Calculated properties

Crystal, Case, Functional, Remark, Ga 1s XPS binding energy shift (initial-state approximation) referenced to the mean of all Ga sites in the defect-free film [eV], Change in the atom's initial-state Ga 1s binding energy on introducing the defect [eV]
amorphous In-Ga-O with In:Ga = 1:2, "Ga atom (bonded to 5 O; 2.67 Å from the defect) at interstitial H (charge -1; as a hydroxyl; nearest metals Ga at 2.4 Å, In at 2.6 Å, Ga at 2.7 Å, Ga at 2.8 Å and Ga at 3.1 Å)", r2SCAN, "not checked against measurements; a learned potential made the glass; metals trap two of the electrons, and in HSE06 such forms are almost never as stable as charge +1; includes a lasting rearrangement of the glass; without the cell's charged background, about 0.2 eV higher per unit of positive charge; with the core hole its sign may differ", -0.36, -0.04